{"compound": "Zr₂ScTe₄", "space_group": "C2/m", "method": "r²SCAN+rVV10", "imaginary part of the interband dielectric function at 3 eV": 8.5, "imaginary part of the interband dielectric function at 5 eV": 9.7}
{"compound": "NiPSe", "space_group": "Pmn21", "method": "r²SCAN", "density of states at the Fermi level [per eV per atom]": 0.60}
{"compound": "Al₃Ag₈La₃", "space_group": "C2/m", "method": "r²SCAN", "ΔHf [eV per atom]": -0.31}
{"compound": "Sm₂SiAt₂", "space_group": "R3̄m", "method": "r²SCAN+rVV10", "electron band mass [mₑ]": 0.29}